Simulation summary

compound; space group; system; functional; remark; result
Zn5Ir6Al; Immm; +1% [100] uniaxial strain; r2SCAN+D3(BJ)-ATM; -; theoretical bandgap 0.00 eV
BaAg2Pd; Cmcm; +1.6% biaxial strain parallel to (100), zero out-of-plane strain; DFT-r2SCAN; -; "electronic density of states near the Fermi level (within about 0.2 eV) 0.353 states/eV per atom; elastic strain energy 2.657 meV per atom; half-trace of the in-plane stress tensor (compression negative) 1.228 GPa"
CsBiSSe; R3m; -1.6% equibiaxial strain in (0001); DD-r2SCANH; -; theoretical minimum direct band gap 2.581 eV
C2I4O2Pt2; C2/c; -; rVV10; doubtful; effective mass of electrons 1.97 m0